First-principles data

Task: estimate the r2SCAN+rVV10 result for Ti lattice-matched in-plane to an Ru(0001) substrate (1 ML film).
Answer: Φ 4.41 eV, shortest interfacial bond length to substrate Ru 2.57 Å, average Bader charge of the first-layer atoms 0.46 e, size of the outermost atomic layer's Hirshfeld spin moment, per atom 0.92 Bohr magnetons and first moment of the top layer's d-projected DOS relative to EF 1.23 eV

Q: What does ωB97M-V//r2SCAN+rVV10 give for the reaction O-H* + Hf(OtBu)4 → O-Hf(OtBu)3* + tBuOH (Hf(OtBu)4 = tetrakis(tert-butoxo)hafnium) at a full inhibitor layer of acetic acid (bound by AcOH + OH* → C2H3O2* + H2O; 6.7 per nm²), less one molecule per cell, on amorphous HfO2 with 6.7 OH per 100 Å² of surface (simulation cell cross-section 1.19 nm²) (remark: not checked against measurements; a higher saddle may lie on the way; a surface atom is drawn up, over an unknown barrier; an unconfirmed saddle; one patch of a glass that a learned potential made)?
A: The ETS relative to the separated reactants is -0.25 eV and the ETS(inhibited) − ETS(uninhibited), each at its best site is 1.87 eV.

Task: estimate the r2SCAN with HSE06 band edges + a polaron self-interaction correction result for In substituting for Hf in ordered Hf0.5Zr0.5O2 [P-1, triclinic] (chemically ordered alloy) (remark: a charge may not be stable; this method missed its lab check on levels).
Answer: zero-phonon line for electron capture in charge state 0 4.60 eV, reorganisation energy λ for electron capture by a centre of charge 0 1.07 eV, mean phonon energy Eph for capture of an electron by the 0 charge state 52 meV, Huang–Rhys factor S (lower bound, electron capture, q = 0) 20.6, classical energy barrier to non-radiative electron capture by the defect in charge state 0 2.93 eV and spectral width of the emission at T = 300 K (e⁻ capture, initial q = 0) 0.63 eV

Task: estimate the r2SCAN+rVV10 result for NF3 adsorbed on bare C54-TiSi2(001) (coverage 0.64 per nm², intact) (remark: not checked against measurements; the thin slab distorts; the surface is metastable, as it has a lower form; at best metastable, as a reacted form is lower in r2SCAN+rVV10).
Answer: ΔE_ads (negative means binding) -0.57 eV

Q: What does ωB97X-D3(BJ) give for gaseous LaBr⁻ (doublet, anion of: lanthanum monobromide)?
A: The zero-point energy correction is 0.013 eV and the harmonic frequency is 209 1/cm.

Q: What does ωB97M-V//ωB97X-D3(BJ) give for loss of F⁺ from gas-phase RuF3(NH2)⁺ leaving neutral RuF2(NH2) (remark: not checked against measurements; a ground state's spin is unsure)?
A: The dissociation energy D_0 is 11.12 eV.

Q: What does a collision-limit estimate on CCSD(T)//PBE0-D3(BJ) give for the gas-phase reaction ZnMe(nPr) → ZnMe + nPr (remark: not checked against measurements)?
A: The log10 of the upper limit to the high-pressure-limit rate constant (s⁻¹) at 200 °C is -14.8, the log10 of the upper limit to the high-pressure-limit rate constant (s⁻¹) at 300 °C is -9.0 and the log10 of the upper limit to the high-pressure-limit rate constant (s⁻¹) at 400 °C is -4.9.

Task: estimate the B2GP-PLYP-D3(BJ)//ωB97X-D3(BJ) result for gas-phase Ge(OH)2⁺ production via e⁻ + Ge(OH)3 → Ge(OH)2⁺ + OH + 2e⁻ (remark: not checked against measurements).
Answer: thermochemical reaction threshold ΔE(0 K) 11.75 eV

Task: estimate the ωB97M-V//PBE0-D3(BJ) in PySCF result for the gas-phase reaction Ir(EtCp)(C2H4)2 + NH3 → Ir(NH2)(C2H4)2 + EtCpH (remark: not checked against measurements; the saddle lies below the separated products; the barrier from the reactants' complex may be much higher).
Answer: ΔH^‡ at 298 K for one step, referenced to isolated reactants 164.0 kJ/mol

Task: estimate the scalar-relativistic r2SCAN result for a single gas-phase pair of neutral F and La atoms (lowest-lying electronic state obtained).
Answer: highest occupied molecular orbital energy at a separation of 1.2 Å -2.88 eV, highest occupied molecular orbital energy at a separation of 1.3 Å -2.94 eV, highest occupied molecular orbital energy at a separation of 1.4 Å -3.01 eV, highest occupied molecular orbital energy at a separation of 1.5 Å -3.10 eV and highest occupied molecular orbital energy at a separation of 1.6 Å -3.18 eV

Q: What does ωB97M-V/SMD//B3LYP-D4 give for the second intermediate in the aqueous cleavage of the Si-Si bond of SiH2F-SiH3 (a cluster model of silicon) by OH⁻ (3 further explicit waters, etchant at 1 mol/L, associative path; at this point: with the bond broken and a new group on the center)?
A: The IAO net charge q(Si) of the central atom is 1.43 e, the IAO partial charge of the leaving silicon atom is -0.20 e and the Si-O WBO (newly formed bond) is 0.83.

Task: estimate the HSE06-D3(BJ)//r2SCAN+rVV10 result for the reaction O-H* + Ru(EtCp)2 → O-Ru(EtCp)* + EtCpH (Ru(EtCp)2 = bis(ethylcyclopentadienyl)ruthenium) at a full inhibitor layer of acetic acid (bound by AcOH + OH* → C2H3O2* + H2O; 3.4 per nm²), less one molecule per cell, on amorphous WO3 slab with a surface OH density of 4.1 per nm², modeling the native oxide on tungsten (simulation cell cross-section 1.46 nm²) (remark: not checked against measurements; from a constrained structure, not a true saddle; one patch of a glass that a learned potential made).
Answer: ETS relative to the separated reactants 0.61 eV and ETS(inhibited) − ETS(uninhibited), each at its best site 0.74 eV